Calculated properties

Calculations on Ni₂TlS₂(100) surface in I4/mmm (t_film = 3.7 Å) with r2SCAN meta-GGA yield a DOS near E_F (about ±0.2 eV) of 0.637 states/eV per atom.
Calculations on B2 ruthenium aluminide(110) surface in Pm-3m (t_film = 4.2 Å) with DFT (PBEsol) yield a DOS near E_F (about ±0.2 eV) of 1.594 states/eV per atom.